First-principles data

amorphous WO3 with 4.1 OH per nm² (a model of tungsten's native oxide) versus methylated amorphous SiO2 (a model of SiOCH), with 2.8 Si-CH3 and 1.4 OH per nm², initial uptake of bis(ethylcyclopentadienyl)ruthenium after the inhibitor bis(dimethylamino)dimethylsilane (100 Pa; a full layer wherever it stays), precursor at 10 Pa; transition-state theory on optB88-vdW//r2SCAN+rVV10 (no better than guessing on published processes) (remark: r2SCAN+rVV10 missed its lab check on sticking probabilities; first steps on ideal surfaces, not a film's selectivity; one patch of a glass that a learned potential made; the slab may have a lower form; this approach missed its lab check on selectivity; uptake on SiOCH may be too high; uptake on oxidised W may be too low); log10 of the uptake rate on oxidised W over that on SiOCH (150 °C) -26.2; log10 of the uptake rate on oxidised W over that on SiOCH (250 °C) -22.2; log10 of the uptake rate on oxidised W over that on SiOCH (350 °C) -19.4